compound	symmetry	theory	result
orthorhombic V₂CrCo₃	Cmmm, orthorhombic	r2SCAN	elastic constant C11 338 GPa; elastic constant C12 91.7 GPa; elastic constant C13 166 GPa; elastic constant C22 335 GPa; elastic constant C23 161 GPa; elastic constant C33 277 GPa
monoclinic Cu₂Mg₁₁O₁₃	C2/m, monoclinic	r2SCAN	elastic constant C44 137 GPa; elastic constant C55 92.7 GPa; elastic constant C66 141 GPa; elastic constant C15 -29.0 GPa; elastic constant C25 -1.9 GPa; elastic constant C35 -26.9 GPa
monoclinic Y₆C₂PTe₃	C2/m, monoclinic	r2SCAN	elastic constant C46 12.8 GPa
monoclinic GaBrCl	C2/m, monoclinic	r2SCAN+rVV10	elastic constant C11 39.4 GPa; elastic constant C12 5.7 GPa; elastic constant C13 19.2 GPa; elastic constant C22 13.1 GPa; elastic constant C23 10.8 GPa; elastic constant C33 48.8 GPa
orthorhombic AgAsSe	Pnma, orthorhombic	r2SCAN+rVV10	elastic constant C44 17.3 GPa; elastic constant C55 17.6 GPa; elastic constant C66 0.3 GPa
δ-Er₂S₃	P2₁/m, monoclinic	r2SCAN	elastic constant C46 0.0 GPa
monoclinic Hf₃Pd₄As₄	Pm, monoclinic	r2SCAN	elastic constant C11 177 GPa; elastic constant C12 106 GPa; elastic constant C13 91.0 GPa; elastic constant C22 201 GPa; elastic constant C23 114 GPa; elastic constant C33 247 GPa
monoclinic Pd₄CuSn	C2/m, monoclinic	r2SCAN	elastic constant C11 248 GPa; elastic constant C12 154 GPa; elastic constant C13 98.8 GPa; elastic constant C22 189 GPa; elastic constant C23 143 GPa; elastic constant C33 260 GPa
monoclinic Ca₃Ni₂Si₄O₁₄	C2/c, monoclinic	r2SCAN+U	elastic constant C11 159 GPa; elastic constant C12 66.5 GPa; elastic constant C13 68.1 GPa; elastic constant C22 191 GPa; elastic constant C23 73.2 GPa; elastic constant C33 204 GPa
cubic Ho₄Sb₃	I4̄3d, cubic	r2SCAN+rVV10	elastic constant C11 139 GPa; elastic constant C12 45.4 GPa; elastic constant C44 29.8 GPa
delta-Gd₂Si₂O₇	Pnma, orthorhombic	r2SCAN	elastic constant C11 171 GPa; elastic constant C12 77.4 GPa; elastic constant C13 69.1 GPa; elastic constant C22 208 GPa; elastic constant C23 113 GPa; elastic constant C33 165 GPa
WMo2Fe	Cmmm	r2SCAN	elastic constant C44 121 GPa; elastic constant C55 115 GPa; elastic constant C66 122 GPa
LaMn2Si2	I4/mmm	r2SCAN	elastic constant C11 182 GPa; elastic constant C12 35.9 GPa; elastic constant C13 50.9 GPa; elastic constant C33 145 GPa; elastic constant C44 76.8 GPa; elastic constant C66 65.8 GPa
triclinic C₂₄H₂₆Cd₂N₄O₁₀	P1̄, triclinic	r2SCAN+rVV10	elastic constant C24 -1.0 GPa; elastic constant C25 -7.0 GPa; elastic constant C26 5.0 GPa; elastic constant C34 0.2 GPa; elastic constant C35 -1.5 GPa; elastic constant C36 1.4 GPa
Ba2MgPd3As4	P-4m2	r2SCAN	elastic constant C11 126 GPa; elastic constant C12 50.3 GPa; elastic constant C13 56.7 GPa; elastic constant C33 111 GPa; elastic constant C44 48.0 GPa; elastic constant C66 27.4 GPa
Ti2NiIr2CuAl2	P-4m2	r2SCAN	elastic constant C11 334 GPa; elastic constant C12 94.7 GPa; elastic constant C13 178 GPa; elastic constant C33 250 GPa; elastic constant C44 124 GPa; elastic constant C66 39.1 GPa
monoclinic Ba₂Pt₂Ga₃Sn	Cm, monoclinic	r2SCAN	elastic constant C11 75.6 GPa; elastic constant C12 37.8 GPa; elastic constant C13 40.7 GPa; elastic constant C22 121 GPa; elastic constant C23 59.2 GPa; elastic constant C33 92.0 GPa
tetragonal YPtIn₆	P4/mmm, tetragonal	r2SCAN	elastic constant C11 101 GPa; elastic constant C12 45.8 GPa; elastic constant C13 57.7 GPa; elastic constant C33 95.7 GPa; elastic constant C44 16.1 GPa; elastic constant C66 24.1 GPa
monoclinic Pd₄Pt₂Zn	C2/m, monoclinic	r2SCAN	elastic constant C11 285 GPa; elastic constant C12 185 GPa; elastic constant C13 139 GPa; elastic constant C22 248 GPa; elastic constant C23 180 GPa; elastic constant C33 274 GPa
orthorhombic C₁₂H₂₀Si₂	C222₁, orthorhombic	r2SCAN+rVV10	elastic constant C11 15.7 GPa; elastic constant C12 8.0 GPa; elastic constant C13 4.0 GPa; elastic constant C22 27.6 GPa; elastic constant C23 1.8 GPa; elastic constant C33 17.5 GPa
triclinic C₁₂H₁₀N₂O₇S₂Zn₂	P1̄, triclinic	r2SCAN+rVV10	elastic constant C44 17.8 GPa; elastic constant C55 10.5 GPa; elastic constant C66 12.4 GPa; elastic constant C14 2.7 GPa; elastic constant C15 -2.5 GPa; elastic constant C16 -2.6 GPa
monoclinic Ba₂GeSbAs	P2₁/m, monoclinic	r2SCAN+rVV10	elastic constant C46 -2.2 GPa
low albite (NaAlSi₃O₈)	-	r2SCAN	elastic constant C44 39.7 GPa; elastic constant C55 26.6 GPa; elastic constant C66 30.2 GPa; elastic constant C14 11.2 GPa; elastic constant C15 8.2 GPa; elastic constant C16 0.7 GPa
MgPd5Cu2	I4/mmm	r2SCAN	elastic constant C11 218 GPa; elastic constant C12 106 GPa; elastic constant C13 152 GPa; elastic constant C33 177 GPa; elastic constant C44 89.5 GPa; elastic constant C66 48.0 GPa
orthorhombic Y₃Pd₃Al	Cmcm, orthorhombic	r2SCAN	elastic constant C44 40.5 GPa; elastic constant C55 32.8 GPa; elastic constant C66 24.2 GPa
trigonal SrNb₂O₆	P3̄1m, trigonal	r2SCAN	elastic constant C11 240 GPa; elastic constant C12 132 GPa; elastic constant C13 53.9 GPa; elastic constant C33 98.9 GPa; elastic constant C44 37.5 GPa; elastic constant C15 18.3 GPa
monoclinic CaMo₂O₂(PO₄)₂	C2/c, monoclinic	r2SCAN+U	elastic constant C44 57.9 GPa; elastic constant C55 72.0 GPa; elastic constant C66 108 GPa; elastic constant C15 -5.9 GPa; elastic constant C25 -5.3 GPa; elastic constant C35 0.7 GPa
Hf2Pt3Au3	R32	r2SCAN	elastic constant C11 273 GPa; elastic constant C12 163 GPa; elastic constant C13 161 GPa; elastic constant C33 284 GPa; elastic constant C44 64.5 GPa; elastic constant C14 32.0 GPa
cubic Co₄SnS₈	F4̄3m, cubic	r2SCAN	elastic constant C11 117 GPa; elastic constant C12 64.3 GPa; elastic constant C44 53.5 GPa
monoclinic Nb₄W₃Mo₄	C2/m, monoclinic	r2SCAN	elastic constant C46 -27.1 GPa
Ni3AuO	Pm-3m	r2SCAN	elastic constant C11 231 GPa; elastic constant C12 106 GPa; elastic constant C44 54.7 GPa
monoclinic Sr₂Ir₂Al₃	C2/m, monoclinic	r2SCAN	elastic constant C46 6.3 GPa